Q: What does r2SCAN give for Ag2La2O2TeSe (P4mm)?
A: The single-crystal elastic constant C11 is 138 GPa, the single-crystal elastic constant C12 is 49.8 GPa, the single-crystal elastic constant C13 is 48.7 GPa, the single-crystal elastic constant C33 is 84.2 GPa, the single-crystal elastic constant C44 is 31.3 GPa and the single-crystal elastic constant C66 is 43.3 GPa.

Task: estimate the r2SCAN result for TlK3F6 (P2_1/c).
Answer: energy above hull (E_hull) 0.0 meV/atom, cohesive energy (E_coh) 3.65 eV/atom, density ρ 3.95 g cm⁻³ and heat of formation with spin-orbit effects included -2.650 eV/atom